First-principles data

With r²SCAN, we obtain for NiAs2 on diamond(001) a specific interface energy γ_i of 2.99 J m⁻². With r²SCAN, we obtain for Pt in place of Ti at the interface of C54-TiSi2(111) on Si(001) (1.12×10¹⁴ per cm²) (remark: another sort of site lies lower; an idealized interface; this method failed its lab check) a relative energy when substituting for Si in the bulk-like region of Si (main interface site = 0) of 2.19 eV, a site energy w.r.t. the main interface site (substitutional, 1st Si atomic layer) of -0.32 eV, an E(X_Ti, second atomic layer, C54-TiSi2) − E(main interface site) of 0.00 eV, an energy relative to the main interface site for a dopant substituting for Ti in the 3rd atomic layer of C54-TiSi2 of 0.73 eV and a site energy of the impurity at a bulk Ti lattice site in C54-phase TiSi2 with respect to the main interface site of 1.63 eV.